DFT results

At the HSE06 on r2SCAN geometries level, a recoiling Sb atom in GaSb (space group F-43m) (bonded to 4 Ga, 144-atom cell at 0 K, kicked along [0.17 -1 0.01], 48° from pointing at a bonded neighbour, on a line that passes 1.8 Å from the Ga atom 4.8 Å ahead, one trajectory after a recoil of 15.7 eV) (remark: not checked against measurements) shows a potential energy over the perfect crystal's (at the trajectory's highest frame) of 13.68 eV.

At the r2SCAN molecular dynamics level, a struck O lattice atom in IGZO (layered, Ga/Zn-ordered structure, axes b < a < c, bonded to 3 In and 1 Zn, 182-atom cell at 0 K, kicked along [0.04 1 0.49], 31° from pointing at a bonded neighbour, on a line that passes 1.1 Å from the O atom 2.6 Å ahead, one trajectory after a recoil of 20.6 eV) (remark: may be off, as a trajectory didn't conserve energy well) shows a potential energy over the perfect crystal's (at 315 fs) of 11.39 eV and a potential energy over the perfect crystal's (at 468.3 fs) of 10.16 eV.

According to PBEsol on r2SCAN geometries, a recoiling O atom in HfO2 (monoclinic baddeleyite structure, axes a < b < c, β = 99°, bonded to 3 Hf, 192-atom cell at 0 K, kicked about 3° off [001], 69° from pointing at a bonded neighbour, on a line that passes 1.0 Å from the O atom 2.6 Å ahead, one trajectory after a recoil of 24.8 eV) (remark: not checked against measurements; may be off, as a trajectory didn't conserve energy well) has a potential energy over the perfect crystal's (at the trajectory's highest frame) of 18.42 eV.

At the r2SCAN molecular dynamics level, a struck Ga lattice atom in gallium phosphide (space group F-43m) (13.1 eV transferred to an atom coordinated to 4 P, single event, 144 atoms per cell, 0 K, initial momentum along [-1 1 0.2], 43° off the direction to a bonded atom, Ga lying 3.8 Å downrange at a lateral offset of 0.5 Å) shows a potential energy over the perfect crystal's (at 59.57 fs) of 8.15 eV, a potential energy over the perfect crystal's (at 88.94 fs) of 9.49 eV, a potential energy over the perfect crystal's (at 130.65 fs) of 10.23 eV, a potential energy over the perfect crystal's (at 196.67 fs) of 9.83 eV, a potential energy over the perfect crystal's (at 290.58 fs) of 9.65 eV and a potential energy over the perfect crystal's (at 436.68 fs) of 9.04 eV.

According to r2SCAN molecular dynamics, a struck S lattice atom in tungsten disulfide (2H polytype (3 W neighbours), 150-atom box at 0 K on the r2SCAN+rVV10 lattice, knock-on velocity parallel to [-1 0.04 0.96 0.42], 4° from head-on at a bonded neighbour, clearing the W atom 2.4 Å ahead by 0.2 Å, single 17.2 eV knock-on run) has a potential energy over the perfect crystal's (at 4.48 fs) of 2.43 eV, a potential energy over the perfect crystal's (at 5.68 fs) of 4.34 eV, a potential energy over the perfect crystal's (at 8.42 fs) of 10.78 eV, a potential energy over the perfect crystal's (at 11.9 fs) of 15.04 eV, a potential energy over the perfect crystal's (at 17.39 fs) of 4.05 eV and a potential energy over the perfect crystal's (at 26.66 fs) of 1.96 eV.

According to r2SCAN molecular dynamics, a struck Sb lattice atom in aluminum antimonide (space group F-43m) (E_PKA = 14.3 eV, one run, T = 0 K, 144 atoms, CN = 4 (Al), initial velocity along [0.17 -1 0.01], 48° off the PKA→bonded neighbor vector, impact parameter b = 1.8 Å to Al 4.8 Å ahead) has a potential energy over the perfect crystal's (at 75.89 fs) of 7.92 eV, a potential energy over the perfect crystal's (at 117.34 fs) of 10.38 eV, a potential energy over the perfect crystal's (at 170.91 fs) of 11.18 eV, a potential energy over the perfect crystal's (at 258.56 fs) of 10.68 eV, a potential energy over the perfect crystal's (at 385.18 fs) of 10.38 eV and a potential energy over the perfect crystal's (at 574.35 fs) of 10.35 eV.

According to PBEsol on r2SCAN geometries, a recoiling B atom in BN (space group F-43m) (bonded to 4 N, 184-atom cell at 0 K, kicked about 3° off [-1-1-1], 68° from pointing at a bonded neighbour, on a line that passes 0.2 Å from the N atom 4.7 Å ahead, one trajectory after a recoil of 61.6 eV) (remark: not checked against measurements) has a potential energy over the perfect crystal's (at the trajectory's highest frame) of 43.54 eV.

According to RPBE on r2SCAN geometries, a struck F lattice atom in aluminum fluoride (α-AlF3, 2 Al neighbours, 176-atom supercell at 0 K, PKA ≈3° off a bond axis pointing towards that neighbour, 3° from the closest bond direction, 124° from c, impact parameter 0.1 Å with the Al atom 1.8 Å ahead, single trajectory at E_PKA = 56.3 eV) (remark: not checked against measurements; the pseudopotentials are a few % off in the closest collision) has a potential energy over the perfect crystal's (at the trajectory's highest frame) of 35.89 eV.

According to r2SCAN molecular dynamics, a struck As lattice atom in aluminum arsenide (space group F-43m) (46.9 eV transferred to an atom coordinated to 4 Al, single event, 144 atoms per cell, 0 K, initial momentum along [-0.08 -1 -0.75], 33° off the direction to a bonded atom, As lying 4.0 Å downrange at a lateral offset of 0.6 Å) has a potential energy over the perfect crystal's (at 60.4 fs) of 21.02 eV, a potential energy over the perfect crystal's (at 88.87 fs) of 27.81 eV, a potential energy over the perfect crystal's (at 134.5 fs) of 33.12 eV, a potential energy over the perfect crystal's (at 202.69 fs) of 33.35 eV, a potential energy over the perfect crystal's (at 299.7 fs) of 30.27 eV and a potential energy over the perfect crystal's (at 451.07 fs) of 27.63 eV.

At the r2SCAN meta-GGA level, a recoiling W atom in WSe2 (2H polytype, bonded to 6 Se, 150-atom cell at 0 K, at r2SCAN+rVV10's lattice, kicked along [-0.32 1 -0.68 -0.47], 16° from pointing at a bonded neighbour, on a line that passes 0.7 Å from the Se atom 2.4 Å ahead, one trajectory after a recoil of 29.7 eV) (remark: not checked against measurements) shows a potential energy over the perfect crystal's (at the trajectory's highest frame) of 22.90 eV.

At the r2SCAN molecular dynamics level, a struck Ga lattice atom in InGaAs2 (CuAu-type ordered zincblende, As_4 first-neighbour shell, 144 atoms, T = 0 K, direction about 3° from [001] and 55° to the closest bond, passing 1.9 Å from the As atom 4.6 Å ahead, one MD run with a 14.3 eV recoil) shows a potential energy over the perfect crystal's (at 58.21 fs) of 5.58 eV, a potential energy over the perfect crystal's (at 88.92 fs) of 9.50 eV, a potential energy over the perfect crystal's (at 128.84 fs) of 9.53 eV, a potential energy over the perfect crystal's (at 198.32 fs) of 10.98 eV, a potential energy over the perfect crystal's (at 295.82 fs) of 9.18 eV and a potential energy over the perfect crystal's (at 434.85 fs) of 9.10 eV.

At the HSE06 on r2SCAN geometries level, a struck C lattice atom in silicon carbide (space group P63mc) (4H, one of the inequivalent sites, 4 bonds to Si, 192-atom cell, T = 0 K, recoil ~3° off [0001], 68° off the vector to a bonded neighbor, impact parameter b = 0.2 Å for Si lying 3.1 Å ahead, E_PKA = 97.2 eV, single run) (remark: not checked against measurements) shows a potential energy over the perfect crystal's (at the trajectory's highest frame) of 75.52 eV.

At the r2SCAN meta-GGA level, a recoiling N atom in Si2N2O (sinoite structure, axes c < b < a, bonded to 3 Si, 200-atom cell at 0 K, kicked about 3° off [001], 63° from pointing at a bonded neighbour, on a line that passes 0.2 Å from the N atom 4.8 Å ahead, one trajectory after a recoil of 61.6 eV) (remark: not checked against measurements) shows a potential energy over the perfect crystal's (at the trajectory's highest frame) of 46.97 eV.

According to HSE06 on r2SCAN geometries, a struck P lattice atom in indium phosphide (space group F-43m) (10.9 eV transferred to an atom coordinated to 4 In, single event, 144 atoms per cell, 0 K, initial momentum along [0.75 0.4 1], 54° off the direction to a bonded atom, P lying 3.9 Å downrange at a lateral offset of 1.4 Å) (remark: not checked against measurements; may be off, as a trajectory didn't conserve energy well) has a potential energy over the perfect crystal's (at the trajectory's highest frame) of 8.98 eV.

At the RPBE on r2SCAN geometries level, a struck Sb lattice atom in antimony telluride (tetradymite-type (R-3m), 6-fold Te coordination of the PKA, 140 atoms, 0 K, r2SCAN+rVV10 lattice constants, PKA launched ~3° from the bond vector to one neighbour, 3° from the nearest PKA→neighbour bond vector, polar angle 54° from c, passing 0.1 Å from the Te atom 3.0 Å along its path, one run with E_PKA = 14.3 eV) (remark: not checked against measurements) shows a potential energy over the perfect crystal's (at the trajectory's highest frame) of 9.87 eV.